First-principles data

CH3CH2O adsorbed on Mo(110) was studied in RPBE//rev-vdW-DF2 (remark: the same calculation in rev-vdW-DF2 missed its lab check), where its formation energy (gas-phase references: CH4, H2O, H2) equals 0.97 eV.
Within r2SCAN, Cl occupying the oxygen site in underdense a-InGaZnO4 (ρ = 4.75 g cm⁻³) (O site, original bond lengths Ga–O 1.88 Å, In–O 2.10 and 2.22 Å, Zn–O 2.48 Å, EF at the CBM, referenced to ½Cl2 and ½O2) (remark: a learned potential made the glass; not checked against measurements; one site in one model; may include the glass's own relaxation) is found to have a charged-state formation energy (q = +1) of 1.68 eV.
Within optB88-vdW//rev-vdW-DF2, the Ir(C2H4)(acac) adsorbate on Ir(111) (acac: acetylacetonate) (remark: the same calculation in rev-vdW-DF2 missed its lab check) is found to have a formation energy taking Ir(s), CH4(g), H2O(g) and H2(g) as the reference states of 6.13 eV.
CH3NH on Ru(0001) was studied in RPBE//rev-vdW-DF2 (remark: the same calculation in rev-vdW-DF2 missed its lab check), where its formation energy (gas-phase references: CH4, NH3, H2) equals 1.02 eV.
Within RPBE, a Rh self-interstitial in Rh [No. 225] (in an interstitial hole (non-split), lowest formation energy among the sites found) (remark: not checked against measurements) is found to have a formation energy of 5.55 eV.